DFT results

compound	symmetry	case	theory	remark	result
nickel bismuth oxide NiBi2O6	P42/mnm	-	GAM	-	electronic density of states near the Fermi level (within about 0.4 eV) 0.343 states/eV per atom; near-EF spin polarization -58.99 %; largest local spin magnetic moment μ_spin 1.551 Bohr magnetons
L21 AlCo2Nb	-	Cu_Co, 6.25% Cu-doped	DFT-PBEsol	-	electronic density of states near the Fermi level (within about 0.4 eV) 0.529 states/eV per atom; near-EF spin polarization 14.26 %; total magnetic moment per cell 13.96 Bohr magnetons; largest local spin magnetic moment μ_spin 1.048 Bohr magnetons
Pd13Te3	Fd-3m	Cd substituting for Pd (next to 10 Pd and 4 Te), 1 in 26	r²SCAN+SOC	-	electronic density of states near the Fermi level (within about 0.4 eV) 0.549 states/eV per atom
RuRh7Pt4	P-3m1	Al substituting for Pt (site 1 of 2), 6.25% Al	hybrid DFT (HSE06)	-	electronic density of states near the Fermi level (within about 0.4 eV) 0.941 states/eV per atom
magnesium tin indium sulfide MgSnIn4S8	R3m	Pb_In (6-fold site), sublattice concentration 1/8	DFT-PBEsol	-	electronic density of states near the Fermi level (within about 0.4 eV) 0.172 states/eV per atom
intermetallic TiNiAg	I4mm	Al_Ni, sublattice concentration 1/9	DFT (r2SCAN)	-	electronic density of states near the Fermi level (within about 0.4 eV) 0.539 states/eV per atom
tantalum silicide Ta2Si	I4/mcm	Nb_Si, sublattice concentration 1/8	r²SCAN+SOC	-	electronic density of states near the Fermi level (within about 0.4 eV) 0.658 states/eV per atom
strontium bismuth arsenide Sr5BiAs2	Fmmm	Si_As, sublattice concentration 1/8	vdW-DF3-opt2	-	electronic density of states near the Fermi level (within about 0.4 eV) 0.315 states/eV per atom
2H-NbSe2	P63/mmc	Ge_Se, sublattice concentration 1/16	MS0	doubtful: the cells may differ in a second way, such as a distortion that only some of them made, so their differences needn't come from the stated change	electronic density of states near the Fermi level (within about 0.4 eV) 0.574 states/eV per atom
μ-Fe6Nb7	-	-	DFT-PBEsol	-	electronic density of states near the Fermi level (within about 0.4 eV) 1.155 states/eV per atom; near-EF spin polarization -13.35 %; VRH shear modulus G 73.39 GPa; Hill-averaged Young's modulus 197.2 GPa; elastic tensor component C11 348.7 GPa; elastic tensor component C12 170.4 GPa
Pd6CuBi	P4/mmm	neutral Pd-on-Bi antisite, 32-atom cell	r²SCAN+SOC	-	electronic density of states near the Fermi level (within about 0.4 eV) 0.934 states/eV per atom
A15 PdV3	-	Zn_V, 16.7% Zn-doped	PBEsol+SOC	-	electronic density of states near the Fermi level (within about 0.4 eV) 1.087 states/eV per atom
titanium tungsten molybdenum boride Ti3WMo2B4	Amm2	-	AM05	-	electronic density of states near the Fermi level (within about 0.4 eV) 0.380 states/eV per atom
intermetallic TiNi2Al5	I4/mmm	neutral C_i, 32-atom host supercell	hybrid DFT (HSE06)	-	electronic density of states near the Fermi level (within about 0.4 eV) 0.223 states/eV per atom
titanium silicide Ti13Si3	Pmm2	Ge_Si (site 3 of 3), sublattice concentration 1/6	DFT-PBEsol	-	electronic density of states near the Fermi level (within about 0.4 eV) 1.063 states/eV per atom
D024 TiPt3	P63/mmc	-	rev-vdW-DF2	-	electronic density of states near the Fermi level (within about 0.4 eV) 0.576 states/eV per atom
intermetallic MgCo	Fd-3m	neutral N_i, 24-atom host supercell	HSE12s	-	electronic density of states near the Fermi level (within about 0.4 eV) 0.315 states/eV per atom; near-EF spin polarization -20.01 %; largest local spin magnetic moment μ_spin 2.157 Bohr magnetons
tantalum niobium carbide Ta7NbC8	P2/m	B_C (site 4 of 4), sublattice concentration 1/16	AM05	-	electronic density of states near the Fermi level (within about 0.4 eV) 0.314 states/eV per atom
intermetallic HfFe4Al	F-43m	-	AM05	-	electronic density of states near the Fermi level (within about 0.4 eV) 0.820 states/eV per atom; near-EF spin polarization 0.59 %; largest local spin magnetic moment μ_spin 1.679 Bohr magnetons
vanadium nickel silicide VNi6Si	P4/mmm	neutral Vac_V, 32-atom host supercell	DFT-PBEsol	-	electronic density of states near the Fermi level (within about 0.4 eV) 0.798 states/eV per atom
intermetallic ZrTaIr6	P4/mmm	neutral V_Ir (site 1 of 2), 32-atom host supercell	hybrid DFT (HSE06)	-	electronic density of states near the Fermi level (within about 0.4 eV) 0.443 states/eV per atom
intermetallic La3Ag3Zn8	C2/m	-	r²SCAN+SOC	-	electronic density of states near the Fermi level (within about 0.4 eV) 0.533 states/eV per atom
Ti3Pd4	R-3	-	r²SCAN+SOC	-	electronic density of states near the Fermi level (within about 0.4 eV) 0.972 states/eV per atom
Ge2Si13C	Cm	neutral Si vacancy (site 6 of 13), 32-atom cell	hybrid DFT (HSE06)	-	electronic density of states near the Fermi level (within about 0.4 eV) 0.131 states/eV per atom
intermetallic Sc5Ir3	P63/mcm	neutral Sc_Ir, 32-atom host supercell	DFT-PBEsol	-	electronic density of states near the Fermi level (within about 0.4 eV) 0.893 states/eV per atom
LaScNi4	F-43m	neutral La vacancy, 24-atom cell	DFT (r2SCAN)	-	electronic density of states near the Fermi level (within about 0.4 eV) 0.791 states/eV per atom
intermetallic Mo5Cr4	I4/mmm	W_Mo (14-fold site), 20% W-doped	r²SCAN-L	-	electronic density of states near the Fermi level (within about 0.4 eV) 0.761 states/eV per atom
C3N4Zr7	Cm	neutral V_Zr (site 1 of 7), 42-atom host supercell	hybrid DFT (HSE06)	-	electronic density of states near the Fermi level (within about 0.4 eV) 0.203 states/eV per atom
CN5Nb4V2	P3m1	S_N (site 4 of 5), sublattice concentration 1/20	r²SCAN+SOC	-	electronic density of states near the Fermi level (within about 0.4 eV) 0.350 states/eV per atom
CGe8Sn	Cm	Al_Ge (site 4 of 8), sublattice concentration 1/24	WC	-	electronic density of states near the Fermi level (within about 0.4 eV) 0.138 states/eV per atom
niobium palladium telluride NbPdTe2	P21/c	-	rev-vdW-DF2	-	electronic density of states near the Fermi level (within about 0.4 eV) 0.494 states/eV per atom
Ba2GeTe5	Cm	-	BEEF-vdW	-	electronic density of states near the Fermi level (within about 0.4 eV) 0.150 states/eV per atom